Calculated properties

| Compound | Space group | Case | experiment | Functional | Remark | Result |
|---|---|---|---|---|---|---|
| reactant complex of the gas-phase oxidative addition MoCp2 + GeH4 → MoH(GeH3)Cp2 | - | triplet | - | ωB97X-D3(BJ) | - | molar entropy at 298 K and 1 bar referenced to the isolated reactants -93.7 J/(mol K); Hirshfeld charge of the first reactant fragment 0.00 e; net unpaired spin population on the atoms from the first reactant 1.98 |
| MoF6* dissociation to MoF5* + F* over F-precovered (14.5 nm⁻²), Si-terminated tetragonal MoSi2(112) | - | 1.24 nm² cell | - | harmonic transition-state theory on rev-vdW-DF2 | this method missed its lab check on clean surfaces' barriers; the surface itself rearranges; the layer rearranges into a lower form than its reference; it may split as it lands; the layer has a lower arrangement that the search missed; counts from the reactant's rearranged layer; the top may be too high, as its layer is in a higher form than the reactant's; may include a further rebuilding of the surface; no saddle was found on the path | log10 of the rate constant of the forward reaction in s⁻¹ at 200 °C 10.7; log10 of the rate constant of the forward reaction in s⁻¹ at 300 °C 11.1; log10 of the rate constant of the forward reaction in s⁻¹ at 400 °C 11.5 |
| excess carbon atom in a-Ta75Si25 | - | mean over cells, no tunneling | - | r2SCAN + harmonic transition-state theory | not checked against measurements; the glass itself settled at a site, which makes this unsure; a most stable site has a host atom moved to another place, and a lower one may have been missed; for H in metallic glasses such barriers are mostly above the measured ones; a learned potential made the glass; may be off by several orders of magnitude | log₁₀ D (D in m²/s) at 25 °C -50.5; log₁₀ D (D in m²/s) at 100 °C -41.7; log₁₀ D (D in m²/s) at 400 °C -25.9 |
| amorphous Ga-Zn oxide (Ga:Zn = 1:2) | - | O atom (neighbours Ga at 1.86 Å (which has 4 O), Ga at 1.91 Å (4 O), Zn at 2.05 Å (4 O), Zn at 2.05 Å (4 O); 3.43 Å from the defect) at an O vacancy (charge +2; the missing O was bonded to 1 Ga and 2 Zn; nearest metals Zn at 2.5 Å, Zn at 2.5 Å, Ga at 2.9 Å, Ga at 3.1 Å and Ga at 3.4 Å), 1 eV broadening, energy scale calibrated to ZnO's measured peak | - | r2SCAN with a full core hole | not checked against measurements; a learned potential made the glass; includes a lasting rearrangement of the glass | maximum cross-section σ_max of the 1st of 2 O K-edge absorption peaks 0.99 Mb; absolute height of the 2nd of 2 peaks in the oxygen K-edge absorption spectrum 1.09 Mb |
| non-crystalline In2O3 | - | In atom (bonded to 5 O at 2.10 to 2.21 Å), defect-free, quenched sample 7 | - | HSE06 on r2SCAN geometries | such values missed their lab check, which had only other elements; a learned potential made the glass | C_Q (e²qQ/h) of ¹¹⁵In -158 MHz |
| clean RuAl(110) surface | - | ordered monolayer of the carboxylic acid C19H38O2 (R-COOH → RCOO* + ½ H2, R = octadecyl) | - | BEEF-vdW on rev-vdW-DF2 geometries | not checked against measurements; r2SCAN+rVV10's magnetism here may be an artefact; a small difference, which magnifies errors | incremental reaction energy per added molecule (3.19 → 3.99 nm⁻², negative if exothermic) -3.1 eV; incremental reaction energy per added molecule (3.99 → 5.32 nm⁻², negative if exothermic) -1.4 eV |
| a-InGaO (In:Ga = 1:2) | - | O atom (neighbours Ga at 1.79 Å (which has 4 O), Ga at 1.97 Å (5 O), In at 2.11 Å (6 O)), defect-free, quenched sample 7 | - | r2SCAN ΔSCF | not checked against measurements; a learned potential made the glass | O 1s BE shift vs. mean O BE of the defect-free film -0.67 eV |
| non-crystalline In–Ga–Zn oxide with [In]:[Ga]:[Zn] = 2:1:2 | - | In atom (bonded to 5 O; 2.54 Å from the defect) at interstitial H (charge -1; as a hydroxyl; nearest metals Zn at 2.4 Å, In at 2.5 Å, Zn at 2.6 Å, Zn at 3.0 Å and In at 3.0 Å) | - | HSE06 on r2SCAN geometries | such values missed their lab check, which had only other elements; a learned potential made the glass; it may ionize in a larger cell; metals trap two of the electrons, and in HSE06 such forms are almost never as stable as charge +1; includes a lasting rearrangement of the glass | C_Q (e²qQ/h) of ¹¹⁵In 200 MHz |
| α-cristobalite SiO2(101) with 4.9 single silanols per nm² | - | C atom (in a molecule with no bond to the surface; bonded to 3 H and C; one of 4 alike) of intact adsorbed Ni(acac)2, coverage 0.61 per nm² | - | r2SCAN ΔSCF on r2SCAN+rVV10 geometries | not checked against measurements | core-level C 1s binding-energy shift (relative to C bonded to 3 H and C in gaseous Ni(acac)2) 0.24 eV; initial-state part of the C 1s shift (relative to C bonded to 3 H and C in gaseous Ni(acac)2) 0.81 eV; final-state (screening) part of the C 1s shift (relative to C bonded to 3 H and C in gaseous Ni(acac)2) -0.57 eV |
| clean NiO(100) | - | etch step SF4(g) → F (on 1 Ni) + SF3 (on 2 Ni and 1 O), with the surface's Ni-O parted (SF4 breaking its S-F bond), 1.38 nm² cell | - | r2SCAN+rVV10 | no Hubbard U; the adsorbed state is a chemically bound adduct; the path starts from an adduct | ZPE contribution to the adsorption energy of the unreacted adsorbed state 0.01 eV |
| AlSb (F-43m) with O replacing 1.56% of the Sb atoms (2.7×10²⁰ cm⁻³) | - | periodic array of neutral dopants, at the undoped r2SCAN+rVV10 lattice, site symmetry 3m, no spin-orbit coupling | - | r2SCAN meta-GGA | not checked against measurements | oxygen character of the conduction band edge 0.2 %; Ec(minority spin) − Ec(majority spin) 0.012 eV |
| an O vacancy with added S near the interface of amorphous Al2O3 on amorphous In3GaZn2O8 | - | 0.4 Å into the amorphous In3GaZn2O8 from interface 1 | - | HSE06 hybrid DFT | one site in one model; the glass itself may hold the carrier; the passivant doesn't stay bonded at the defect; includes a wider rearrangement of the stack; an unsure charge correction; its depth differs with its charge; this method missed its lab check | +6/+4 CTL referenced to the VBM of amorphous In3GaZn2O8 1.94 eV; +6/0 CTL referenced to the VBM of amorphous In3GaZn2O8 2.01 eV |
| non-crystalline In–Ga–Zn oxide with [In]:[Ga]:[Zn] = 3:2:1 | - | Ga atom (neighbours O at 1.80, 1.83, 1.84 and 1.99 Å; nearest metal In at 2.89 Å; 2.34 Å from the defect) at an O vacancy (charge +2; the missing O was bonded to 2 In and 1 Ga; nearest metals Ga at 2.3 Å, In at 2.5 Å, In at 2.6 Å, Zn at 2.9 Å and In at 3.1 Å) | - | r2SCAN ΔSCF | not checked against measurements; a learned potential made the glass; without the cell's charged background, about 0.2 eV higher per unit of positive charge | Ga 2p BE shift vs. mean Ga BE of the defect-free film 0.09 eV |
| gaseous Bi(OMe)3 | - | name: trimethoxobismuth | - | binary-encounter-Bethe (BEB) theory on Hartree-Fock orbitals with an ωB97M-V threshold | not checked against measurements | total electron-impact ionization cross section at 10 eV 0.0536 Å²; total electron-impact ionization cross section at 12 eV 0.562 Å²; total electron-impact ionization cross section at 15 eV 2.04 Å² |
| gaseous TaF5(py) | - | name: pentafluoro(pyridine)tantalum | - | G0W0@ωB97X-D3(BJ)//ωB97X-D3(BJ) | not checked against measurements | binding energy of occupied level 7 counted down from the HOMO, degenerate levels counted once 14.5 eV; binding energy of occupied level 8 counted down from the HOMO, degenerate levels counted once 14.9 eV; binding energy of occupied level 9 counted down from the HOMO, degenerate levels counted once 15.2 eV; binding energy of occupied level 10 counted down from the HOMO, degenerate levels counted once 15.8 eV; binding energy of occupied level 11 counted down from the HOMO, degenerate levels counted once 16.2 eV; binding energy of occupied level 12 counted down from the HOMO, degenerate levels counted once 16.3 eV |
| YAG (Y3Al5O12) | Ia-3d | Ce on Y's site | - | HSE06 hybrid DFT | not checked against measurements | luminescence band width at 300 K for capture of an electron by the defect with charge +1 0.73 eV |
| hexagonal lanthana | - | strontium-aluminum pair (Sr_La–Al_La), charge -1, C1 but nearly Cs symmetry, local vibrational mode: the highest of 4, mainly a stretch of O-Al | - | r2SCAN meta-GGA | its lab check passed, but had no case like this | change in harmonic vibrational frequency on ¹⁸O labelling of one ¹⁶O lying 1.79 Å from the Al of the defect -8.6 cm^-1 |
| cubic W (tungsten) | Im-3m | (100) surface plane, unreconstructed | W (Im-3m): mean surface energy = 2.9 J/m² | RPBE on rescaled PBEsol geometries | not checked against measurements | E_surf 3.8 J m⁻² |
| Mo(OH)Cl4* → MoCl4* + OH* on Si-terminated Mo5Si3(110) | - | - | - | optB88-vdW//rev-vdW-DF2 | the same calculation in rev-vdW-DF2 missed its lab check | ETS − EIS, with the adsorbed reactant as initial state 0.26 eV |
| a-In-W-O (In:W = 14:1) containing an H_i defect | - | charge -1, with H bonded to In at 1.80 Å, In at 2.07 Å, and 2.20 Å from the nearest O | - | r2SCAN meta-GGA | a learned potential made the glass; this method's wavenumbers just missed their lab check | highest H vibrational frequency in the harmonic approximation 1539 cm^-1; Bader charge of H -0.38 e |
| SiHI2 on N(CH3)2-covered, Si-terminated Mo3Si(110) (N(CH3)2 coverage 3.7 nm⁻²) | - | 1.35 nm² cell | - | rev-vdW-DF2 | the layer rearranges into a higher form than its reference, and a lower one may exist; the search may have missed a lower arrangement of the layer | nearest surface Si distance from adsorbate I 3.08 angstrom; nearest surface Mo distance from adsorbate Si 2.51 angstrom; d_min(Si_ads-Si_surf) 2.65 angstrom; nearest surface Mo distance from adsorbate H 1.85 angstrom; maximum I–Si bond distance in the adsorbate 2.68 angstrom; intra-adsorbate Si–H bond length 1.67 angstrom |
| Cl diffusion along the Σ17 (530)[001] symmetric tilt grain boundary in bcc Mo | - | - | - | RPBE | the same calculation in r2SCAN missed its lab check | diffusion activation energy along [001], including any defect formation 1.47 eV; diffusion activation energy along [3-50], including any defect formation 2.16 eV; change in diffusion activation energy from bulk to boundary (direction of lowest activation energy) -1.52 eV; Qgb,min − Q_bulk + E_seg -3.29 eV |
| bare Rh(111) | - | band of the Si-Cl stretch of Cl bonded to Rh and Si (one mode per cell) at the reacting site before the step SiH2Cl* → SiH2* + Cl* (earlier: SiH2Cl2 dissociates at its bond to Cl), 1.0 nm² cell | - | r2SCAN+rVV10 | not checked against measurements | out-of-plane IR intensity per cell 1.8 km/mol |
| GaAs (gallium(III) arsenide) | - | vacancy-boron pair (Va_As–B_Ga), net spin 0 μB at charge +3 and 1 μB at charge +2 | - | HSE06 + one-dimensional multiphonon theory | one charge is never the lowest (negative U); such values missed their lab check badly, and real capture can be far faster | hole capture cross section by direct multiphonon emission at 300 K for the defect in charge state +2 4.1e-18 cm²; hole capture cross section by direct multiphonon emission at 150 K for the defect in charge state +2 1.5e-18 cm²; hole capture cross section by direct multiphonon emission at 450 K for the defect in charge state +2 5.8e-18 cm²; direct multiphonon rate coefficient for hole capture at T = 300 K into the defect with initial charge q = +2 6.3e-11 cm³/s; activation energy of the hole capture cross section near 300 K for charge state +2 0.03 eV |